Calculated properties

| Formula | Symmetry | System | Functional | Remark | Result |
|---|---|---|---|---|---|
| Cd5S3SeTe (010) surface | No. 44 | 4.3 Å film | BEEF-vdW | doubtful: it includes the strain energy of another functional's geometry | surface energy σ 0.29 J m⁻² |
| InRh2Y2 | No. 71 | - | SevenNet-l3i5 (machine-learned potential) | - | compression modulus 102 GPa |
| Mg6Rh2Pd | P-3m1 | - | r2SCAN meta-GGA | - | formation enthalpy -0.44 eV per atom |
| Sc3RuAg2 | P4/mmm | neutral Sc vacancy (14-fold site), 24-atom cell | r²SCAN+rVV10 | - | average DOS within approximately ±0.4 eV of the Fermi level 0.571 states/eV per atom |
| α-Sn (311) surface | No. 227 | 5.9 Å film, hydrogen-capped | HSE06 hybrid DFT | - | VBM depth below vacuum 5.39 eV |
| ordered Nb3Se0.25S0.75 | No. 202 | - | r2SCAN meta-GGA | doubtful: the cell and its end members may not have kept one structure | ΔE_mix vs. Pm-3n Nb3S and Pm-3n Nb3Se 3.274 meV atom⁻¹ |
| TiBa2Se4 | No. 139 | - | v2-sregTM | - | average DOS within approximately ±0.2 eV of the Fermi level 0.084 states/eV per atom |
| CoAsO4 | No. 12 | nanosheet, 1 layer | TASK | - | VBM depth below vacuum 7.56 eV |